First-principles data

Ir3SnSr2 (R-3m, no. 166) by r2SCAN meta-GGA → E_f -0.38 eV atom⁻¹
CeAuSb2 (P4/nmm) by r2SCAN+rVV10 → DOS at E_F 0.47 per eV per atom
Br6Li2NaSc (C2, no. 5) by r2SCAN+rVV10 shifted to the HSE06 gap → photon energy at which the direct absorption coefficient reaches 1 μm⁻¹ 4.73 eV, calculated absorption onset relative to the band gap 0.13 eV, photon energy at which the direct absorption coefficient reaches 10 μm⁻¹ 4.82 eV, absorption coefficient at 589 nm from direct transitions 0.00 per μm, theoretical maximum power conversion efficiency of a 0.5 μm thick solar cell from direct absorption 0.0 %
LiMgO4Rh (Imma, no. 74) by r2SCAN meta-GGA → magnetic moment 0.00 μB/atom
AuBiLa (P63/mmc, no. 194) by r2SCAN+rVV10 → ε′(633 nm) 8.1, imaginary part of the dielectric function at 633 nm 25
SeTe3W2 (P-6m2, no. 187) by r2SCAN+rVV10 → average volume per atom 24.3 Å^3/atom
Fe3RuTa2 (P63/mmc, no. 194) by r2SCAN meta-GGA → stiffness coefficient c11 300 GPa, stiffness coefficient c12 155 GPa, stiffness coefficient c13 126 GPa, stiffness coefficient c33 371 GPa, stiffness coefficient c44 72.0 GPa
Nb5Ru4V (C2/m, no. 12) by r2SCAN meta-GGA → ħω_p 3.51 eV, root-mean-square Fermi velocity 3.36 ×10⁵ m/s, product of resistivity and mean free path 15.0 ×10⁻¹⁶ Ω m², lowest plasma frequency ω_p 2.46 eV, plasma frequency along the direction where it is highest 4.79 eV, product of bulk resistivity and mean free path (ρ_0λ) along the optimal axis 7.88 ×10⁻¹⁶ Ω m²
BaY3F11 (P-1) by r2SCAN meta-GGA → V_zz(Ba) 6.24 ×10²¹ V/m², η of the EFG at Ba 0.86, unsigned quadrupole coupling constant (QCC) of Ba 35.6 MHz, Ba NQR frequency ν_NQR (highest line) 19.9 MHz
AlLaMg (Imma, no. 74) by r2SCAN meta-GGA → shear modulus 35.1 GPa, modulus of elasticity in tension 86.1 GPa, Poisson's ratio 0.23, density ρ 4.24 g cm⁻³, bulk modulus 52.3 GPa, A^U 0.03
Bi3Br7S (P3m1, no. 156) by r2SCAN+rVV10 shifted to the HSE06 gap → photon energy at which the direct absorption coefficient reaches 1 μm⁻¹ 3.22 eV, calculated absorption onset relative to the band gap 0.25 eV, photon energy at which the direct absorption coefficient reaches 10 μm⁻¹ 3.50 eV, absorption coefficient at 589 nm from direct transitions 0.00 per μm, theoretical maximum power conversion efficiency of a 0.5 μm thick solar cell from direct absorption 2.5 %
AgF6Os (R-3, no. 148) by r2SCAN meta-GGA → density-of-states mass of conduction electrons 15 m_0, N_C (300 K) 1.5e+21 cm^-3, energy of the next same-spin conduction band above the lowest conduction band 0.01 eV, hole mass 4.3 m_0, valence-band density-of-states effective mass 5.5 m_0, 300 K effective density of valence-band states N_V 3.2e+20 cm^-3
AcP5 (P21/m, no. 11) by r2SCAN meta-GGA → valence-band separation E_v1 − E_v2 0.28 eV
Ag2CuP4O12 (C2/c) by r2SCAN meta-GGA → linear pressure coefficient of E_g 2.7 meV/GPa, calculated volumetric deformation potential of the energy gap -0.11 eV, calculated direct band gap deformation potential ∂E_g,dir/∂ln V -0.17 eV, d ln μ/d ln V of the magnetic moment μ 0.01, bulk modulus 41.1 GPa
LaRh4Zn8 (I4/mmm, no. 139) by r2SCAN meta-GGA → number of electrons in occupied 3d states per Zn atom 10, zinc 3d band centre (filled states only, Fermi level at zero) -7.39 eV
antimony trisulfide (P-1, no. 2) by r2SCAN+rVV10 → electron effective mass 0.57 m_0